compound  case  method  result
Hf0.5Zr0.5O2:(Sc,F) in the polar Pca2₁ phase, 3.12% cation-site Sc and 1.56% anion-site F  stress-free, one quasi-random Zr16Hf15ScO63F cell  r2SCAN+rVV10  mean Born effective charge of Sc 3.96 e; mean Born effective charge of Hf 5.24 e; mean Born effective charge of Zr 5.32 e; mean Born effective charge of O -2.64 e; mean Born effective charge of F -1.55 e
Hf0.5Zr0.5O2:(Sc,H) in the polar Pca2₁ phase, 6.25% cation-site Sc and 3.12% anion-site H  stress-free, one quasi-random Hf15Zr15Sc2O62H2 cell  r2SCAN+rVV10  mean Born effective charge of Sc 3.90 e; mean Born effective charge of Hf 5.22 e; mean Born effective charge of Zr 5.31 e; mean Born effective charge of O -2.64 e; mean Born effective charge of H -0.98 e